{"compound": "IrMoTaSc", "space_group": "F-43m, No. 216", "method": "DFT (PBEsol)", "minimum optical phonon frequency ω_min at the Γ point (imaginary modes negative) [cm⁻¹]": 140.4}
{"compound": "Pb2SeS3", "space_group": "Pma2", "method": "r2SCAN meta-GGA", "remark": "doubtful: the gap is so narrow that the bands may be inverted", "hole effective mass (harmonic mean over directions) [m0]": 0.203}
{"compound": "BaB6", "space_group": "Pm-3m, No. 221", "experiment": "Debye temperature = 824 K", "method": "PET-OMat-S (machine-learned potential)", "v_L (polycrystal) [km s⁻¹]": 8.282, "polycrystalline transverse sound velocity [km s⁻¹]": 5.414, "Debye temperature (elastic) [K]": 790.3}
{"compound": "Cr3V5", "space_group": "P4/mmm, No. 123", "system": "+2% uniaxial strain along [110]", "method": "rSCAN", "reflectivity at 589 nm [%]": 58.17, "RI at 589 nm": 3.895, "extinction coefficient κ (λ = 589 nm)": 3.645, "RI at 193 nm": 0.589, "extinction coefficient κ (λ = 193 nm)": 2.385}
{"compound": "Ti2W7", "space_group": "P-3m1", "system": "+1.2% uniaxial strain along [1-100]", "method": "MACE-MPA-0 (machine-learned potential)", "strain energy E_s [meV atom⁻¹]": 2.112, "axial stress under uniaxial loading (tensile positive) [GPa]": 3.485}
{"compound": "Al2Ga2N3Sb", "space_group": "R3m, No. 160", "method": "r2SCAN meta-GGA", "average volume per atom [A^3/atom]": 14.9}
{"compound": "In3Ru", "space_group": "P42/mnm, No. 136", "method": "r2SCAN meta-GGA", "E_form [eV atom⁻¹]": -0.24}
{"compound": "TaLa3S7", "space_group": "Cmcm, No. 63", "system": "+2% biaxial strain in the (001) plane", "method": "HSE06 hybrid DFT", "lattice parameter a [angstrom]": 13.70, "cell length b [angstrom]": 8.803, "cell length c [angstrom]": 9.064, "volumetric mass density [g cm⁻³]": 4.995, "avg. NN distance r_NN [angstrom]": 2.612, "d_min(S–first shell) [angstrom]": 2.414}
{"compound": "SnSrS3", "space_group": "Pm-3m, No. 221", "method": "PBEsol+SOC", "electronic DOS in a window of about ±0.2 eV centered on the Fermi energy [states/eV per atom]": 0.439}
{"compound": "Cu7Sb", "space_group": "Fm-3m, No. 225", "method": "r2SCAN meta-GGA", "incompressibility [GPa]": 137}
{"compound": "Co11Ir", "space_group": "P-62m, No. 189", "method": "PBEsol+DMFT", "highest long-lived on-site d-electron moment in the paramagnetic (PM) phase [μ_B]": 0.810, "largest instantaneous d-shell magnetic moment [μ_B]": 1.638, "quasiparticle mass renormalisation": 2.043}
{"compound": "PdFeSe4", "space_group": "C2/m, No. 12", "system": "spins parallel", "method": "r²SCAN+rVV10", "remark": "doubtful", "average volume per atom [A^3/atom]": 19.7}
{"compound": "ordered SrNiSn0.5Si1.5", "space_group": "Cm, No. 8", "system": "+0.75% uniaxial strain along [100]", "method": "HISS", "average volume per atom [A^3/atom]": 19.5}
{"compound": "ZnPb2Se2Te", "space_group": "I-4m2, No. 119", "method": "SevenNet-0 (machine-learned potential)", "average volume per atom [A^3/atom]": 35.7}
{"compound": "RuSi", "space_group": "P21/c, No. 14", "method": "SOGGA", "electronic DOS in a window of about ±0.2 eV centered on the Fermi energy [states/eV per atom]": 0.521}
{"compound": "wurtzite CdS", "space_group": "P63mc", "system": "+2% biaxial strain in the (10-10) plane, other dimensions held", "experiment": "unstrained CdS (wurtzite, P63mc): hole mass = 0.8 m_e", "method": "rSCAN", "hole effective mass (harmonic mean over directions) [m0]": 0.387}